Simulation summary

We ran WC on AuCu7 (Fm-3m) and found that its atomic volume is 12.2 Å³/atom.